Task: estimate the HSE06 result for YScIn2N4 in P4mm, No. 99.
Answer: unit-cell parameter a 3.326 angstrom, lattice parameter c 9.228 angstrom, mass density 6.824 g cm⁻³, mean nearest-neighbor separation 2.258 angstrom and separation of the closest pair of atoms 2.223 angstrom

Q: What does HSE06 give for the As_P defect in CaCo2P2 in P3_221, No. 154 (As doping level: 16.7%)?
A: The unit-cell parameter a is 6.333 angstrom, the lattice parameter c is 6.565 angstrom, the average distance from the dopant site to its 4 nearest neighbors is 2.273 angstrom and the relative change in mean atomic volume is 2.193 %.

Q: What does r2SCAN give for the Sn_Pb defect in pyrite-type PbO2 (sublattice concentration 1/16)?
A: The unit-cell parameter a is 5.349 angstrom, the average distance from the dopant site to its 6 nearest neighbors is 2.094 angstrom and the relative change in mean atomic volume is -0.969 %.

Q: What does r2SCAN give for the Cl_S defect in LaPd3S4 in Pm-3n, No. 223 (sublattice concentration 1/16)?
A: The unit-cell parameter a is 6.782 angstrom, the average distance from the dopant site to its 3 nearest neighbors is 2.516 angstrom and the relative change in mean atomic volume is 0.753 %.

Q: What does r2SCAN give for Zr2Pt2GaBi in I-42d, No. 122?
A: The unit-cell parameter a is 6.359 angstrom, the lattice parameter c is 12.67 angstrom, the mass density is 11.04 g cm⁻³, the mean nearest-neighbor separation is 2.685 angstrom and the separation of the closest pair of atoms is 2.651 angstrom.

Q: What does r2SCAN give for tetragonal InTe in I4/mcm?
A: The unit-cell parameter a is 8.604 angstrom and the lattice parameter c is 7.208 angstrom.
As measured, InTe (I4/mcm) has a = 8.44, c = 7.13 Å (TlSe type).

Task: estimate the r2SCAN result for Mn3FeCo2Ni10 in Fmmm, No. 69.
Answer: unit-cell parameter a 7.087 angstrom, b 10.01 angstrom and lattice parameter c 10.02 angstrom

Task: estimate the r2SCAN result for Mg3Ag2Ga4Al2 in P-3m1, No. 164.
Answer: unit-cell parameter a 4.378 angstrom and lattice parameter c 12.44 angstrom

Task: estimate the r2SCAN result for the Hf_Nb defect in TiNbAl2 in P4/mmm, No. 123 (sublattice concentration 1/8).
Answer: unit-cell parameter a 4.002 angstrom, lattice parameter c 4.100 angstrom, average distance from the dopant site to its 12 nearest neighbors 2.877 angstrom and relative change in mean atomic volume 0.825 %

Q: What does r2SCAN give for the Cr_Mo defect in Sr2MoO5 in C2/m, No. 12 (sublattice concentration 1/4)?
A: The unit-cell parameter a is 12.51 angstrom, the b is 6.300 angstrom, the lattice parameter c is 7.070 angstrom, the average distance from the dopant site to its 4 nearest neighbors is 1.647 angstrom and the relative change in mean atomic volume is -1.322 %.

Q: What does r2SCAN give for the Ge_Al defect (next to 4 As) in Ga5Al2P3As4 in P1, No. 1 (sublattice concentration 1/4)?
A: The unit-cell parameter a is 3.962 angstrom, the b is 6.836 angstrom, the lattice parameter c is 11.88 angstrom, the average distance from the dopant site to its 4 nearest neighbors is 2.498 angstrom and the relative change in mean atomic volume is 0.922 %.

Q: What does r2SCAN give for the Hg_Ga defect (5-fold site) in Y3Au7Ga4 in P-1, No. 2 (sublattice concentration 1/8)?
A: The unit-cell parameter a is 4.338 angstrom, the b is 8.488 angstrom, the lattice parameter c is 8.541 angstrom, the average distance from the dopant site to its 5 nearest neighbors is 2.794 angstrom and the relative change in mean atomic volume is 1.532 %.